cubic Nb4Re3Sn in Im-3m by r2SCAN => mass density 12.86 g/cm^3, signed distance to the hull of all other phases (positive above) 248 meV/atom, cohesive energy 6.51 eV/atom, D(EF) 0.76 per eV per atom
trigonal YZn4Al4P8 in P3m1 by PBEsol, quasi-harmonic to first order => average αL (PBEsol, 300–1000 K) 7.1 ppm/°C, PBEsol coefficient of linear thermal expansion (CLTE) at 300 K, averaged over the three axes 6.1 ppm/°C, GGA-PBEsol mean Grüneisen coefficient at 300 K 0.82, αV BT (300 K, PBEsol) 1.50 MPa/K
tetragonal Mg6SbAsN2 in P4/mmm by HSE06 => calculated minimum direct band gap 1.82 eV, calculated Eg^SOC 1.59 eV, mass density 3.94 g/cm^3, signed distance to the hull of all other phases (positive above) 4 meV/atom
orthorhombic LaBiSe3 in Pnma by r2SCAN => total magnetic moment per atom 0.00 μB/atom
orthorhombic NaTi2N3 in Cmcm by r2SCAN => average volume per atom 12.2 A^3/atom
monoclinic VMoS3 in P2_1/m by r2SCAN => maximum on-site magnetic moment 1.46 μB, spontaneous magnetization 0.00 T, energetic preference for ferromagnetism over the lowest-lying alternative ordering -10.1 meV per magnetic atom
cubic Cs2AgIrF6 in Fm-3m by a fit to the RPA's screening (on r2SCAN's bands) => range-separation parameter 1.37 Å⁻¹
NaAlO2 in I-42d by r2SCAN (remark: without LO-TO splitting) => ω_max(Γ) 810 cm⁻¹